VP4 (vanadium tetraphosphide) [C2/c, No. 15]
functional: DFT (r2SCAN)
elongation of the equilibrium shape: 1.08
flatness of the equilibrium shape: 1.083
share of the equilibrium shape on its main form of face: 35 %
mean surface energy of the equilibrium shape: 0.97 J/m²
formation energy of a 5 nm particle: -0.312 eV per atom
sphericity of the equilibrium shape: 0.91

Sc2TeO6 (scandium tellurate) [P321, No. 150]
functional: r²SCAN+rVV10
elongation of the equilibrium shape: 1
flatness of the equilibrium shape: 1.08
mean surface energy of the equilibrium shape: 1.56 J/m²
formation energy of a 5 nm particle: -2.618 eV per atom
sphericity of the equilibrium shape: 0.953

Ni2Zn3Ge [Fd-3m, No. 227]
functional: r²SCAN+rVV10
elongation of the equilibrium shape: 1
flatness of the equilibrium shape: 1
mean surface energy of the equilibrium shape: 1.618 J/m²
formation energy of a 5 nm particle: -0.061 eV per atom
sphericity of the equilibrium shape: 0.98

Y4ZrSi3 [P-31m, No. 162]
functional: DFT (r2SCAN)
elongation of the equilibrium shape: 1
flatness of the equilibrium shape: 1.16
share of the equilibrium shape on its main form of face: 20 %
mean surface energy of the equilibrium shape: 1.35 J/m²
formation energy of a 5 nm particle: -0.523 eV per atom
sphericity of the equilibrium shape: 0.97

CaEu4O5 [I4/m, No. 87]
functional: DFT (r2SCAN)
elongation of the equilibrium shape: 1
flatness of the equilibrium shape: 1.01
mean surface energy of the equilibrium shape: 0.67 J/m²
formation energy of a 5 nm particle: -2.947 eV per atom
sphericity of the equilibrium shape: 0.81
share of the equilibrium shape on {001}: 32 %

Mg4Rh7Ge6 [Im-3m, No. 229]
functional: DFT (r2SCAN)
elongation of the equilibrium shape: 1
flatness of the equilibrium shape: 1
mean surface energy of the equilibrium shape: 1.46 J/m²
formation energy of a 5 nm particle: -0.414 eV per atom
sphericity of the equilibrium shape: 0.98

Ge3As2Te6 [R-3m, No. 166]
functional: r²SCAN+rVV10
elongation of the equilibrium shape: 1
flatness of the equilibrium shape: 1.9
share of the equilibrium shape on its main form of face: 49 %
mean surface energy of the equilibrium shape: 0.27 J/m²
formation energy of a 5 nm particle: 0.057 eV per atom
sphericity of the equilibrium shape: 0.84

ordered Sn0.75Ge0.25 [P-4m2, No. 115]
functional: r²SCAN+rVV10
elongation of the equilibrium shape: 1.01
flatness of the equilibrium shape: 1
share of the equilibrium shape on its main form of face: 22 %
mean surface energy of the equilibrium shape: 0.82 J/m²
formation energy of a 5 nm particle: 0.237 eV per atom
sphericity of the equilibrium shape: 0.98

CuNbO3 [C2/m, No. 12]
functional: DFT (r2SCAN)
elongation of the equilibrium shape: 1.21
flatness of the equilibrium shape: 1.05
share of the equilibrium shape on its main form of face: 43 %
formation energy of a 5 nm particle: -2.080 eV per atom
sphericity of the equilibrium shape: 0.882

BaCaBi3 [Pnna, No. 52]
functional: r²SCAN+rVV10
elongation of the equilibrium shape: 1.02
flatness of the equilibrium shape: 1
share of the equilibrium shape on its main form of face: 22 %
mean surface energy of the equilibrium shape: 0.556 J/m²
formation energy of a 5 nm particle: -0.698 eV per atom
sphericity of the equilibrium shape: 0.94

Gd2SbO2 [I4/mmm, No. 139]
functional: DFT (r2SCAN)
elongation of the equilibrium shape: 1.13
flatness of the equilibrium shape: 1
share of the equilibrium shape on its main form of face: 57 %
mean surface energy of the equilibrium shape: 0.796 J/m²
formation energy of a 5 nm particle: -2.761 eV per atom
sphericity of the equilibrium shape: 0.90

Sc6Ru5 [Immm]
functional: DFT (r2SCAN)
elongation of the equilibrium shape: 1.04
flatness of the equilibrium shape: 1.04
share of the equilibrium shape on its main form of face: 18 %
mean surface energy of the equilibrium shape: 1.752 J/m²
formation energy of a 5 nm particle: -0.256 eV per atom
sphericity of the equilibrium shape: 0.96

Ca2Zn12Al5 [R-3m, No. 166]
functional: DFT (r2SCAN)
elongation of the equilibrium shape: 1.07
flatness of the equilibrium shape: 1
share of the equilibrium shape on its main form of face: 33 %
mean surface energy of the equilibrium shape: 0.916 J/m²
formation energy of a 5 nm particle: -0.068 eV per atom
sphericity of the equilibrium shape: 0.96

Sc7Si2Te2 [Imm2]
functional: DFT (r2SCAN)
elongation of the equilibrium shape: 1.29
flatness of the equilibrium shape: 1.108
share of the equilibrium shape on its main form of face: 28 %
mean surface energy of the equilibrium shape: 0.98 J/m²
formation energy of a 5 nm particle: -0.693 eV per atom
sphericity of the equilibrium shape: 0.94

HfTaB2 [Amm2, No. 38]
functional: DFT (r2SCAN)
elongation of the equilibrium shape: 1.1
flatness of the equilibrium shape: 1.05
share of the equilibrium shape on its main form of face: 38.2 %
mean surface energy of the equilibrium shape: 3.11 J/m²
formation energy of a 5 nm particle: -0.537 eV per atom
sphericity of the equilibrium shape: 0.94

Zr2O [P-31m, No. 162]
functional: DFT (r2SCAN)
elongation of the equilibrium shape: 1
flatness of the equilibrium shape: 1.04
share of the equilibrium shape on its main form of face: 41 %
mean surface energy of the equilibrium shape: 1.779 J/m²
formation energy of a 5 nm particle: -1.761 eV per atom
sphericity of the equilibrium shape: 0.94

ThSbSe [P4/nmm, No. 129]
functional: r²SCAN+rVV10
elongation of the equilibrium shape: 1
flatness of the equilibrium shape: 1
share of the equilibrium shape on its main form of face: 41 %
mean surface energy of the equilibrium shape: 0.81 J/m²
formation energy of a 5 nm particle: -1.296 eV per atom
sphericity of the equilibrium shape: 0.94

Y4CSe3 [I4/mmm, No. 139]
functional: DFT (r2SCAN)
elongation of the equilibrium shape: 1.18
flatness of the equilibrium shape: 1
share of the equilibrium shape on its main form of face: 40 %
mean surface energy of the equilibrium shape: 0.61 J/m²
formation energy of a 5 nm particle: -1.526 eV per atom
sphericity of the equilibrium shape: 0.84

Hf2TiO6 [P42/mnm]
functional: r²SCAN+rVV10
elongation of the equilibrium shape: 1.37
flatness of the equilibrium shape: 1
share of the equilibrium shape on its main form of face: 53 %
mean surface energy of the equilibrium shape: 1.384 J/m²
formation energy of a 5 nm particle: -3.511 eV per atom
sphericity of the equilibrium shape: 0.90

Y2Mn2Co15 [R-3m, No. 166]
functional: DFT (r2SCAN)
elongation of the equilibrium shape: 1
flatness of the equilibrium shape: 1
share of the equilibrium shape on its main form of face: 29 %
mean surface energy of the equilibrium shape: 2.132 J/m²
formation energy of a 5 nm particle: 0.104 eV per atom
sphericity of the equilibrium shape: 0.97

ScAuAl [P-62c, No. 190]
functional: r²SCAN+rVV10
elongation of the equilibrium shape: 1
flatness of the equilibrium shape: 1.083
mean surface energy of the equilibrium shape: 1.69 J/m²
formation energy of a 5 nm particle: -0.571 eV per atom

Mn3Co20B6 [Fm-3m, No. 225]
functional: DFT (r2SCAN)
elongation of the equilibrium shape: 1
flatness of the equilibrium shape: 1
mean surface energy of the equilibrium shape: 2.49 J/m²
formation energy of a 5 nm particle: 0.055 eV per atom
sphericity of the equilibrium shape: 0.98
share of the equilibrium shape on {100}: 6 %

β-divanadium nitride
functional: DFT (r2SCAN)
elongation of the equilibrium shape: 1.13
flatness of the equilibrium shape: 1
share of the equilibrium shape on its main form of face: 55 %
mean surface energy of the equilibrium shape: 2.68 J/m²
formation energy of a 5 nm particle: -0.870 eV per atom
sphericity of the equilibrium shape: 0.93

beta-GaAlO3
functional: r²SCAN+rVV10
remark: with most of the surface rearranged
elongation of the equilibrium shape: 1.14
flatness of the equilibrium shape: 1.23
share of the equilibrium shape on its main form of face: 49 %
mean surface energy of the equilibrium shape: 1.24 J/m²
formation energy of a 5 nm particle: -2.643 eV per atom
sphericity of the equilibrium shape: 0.83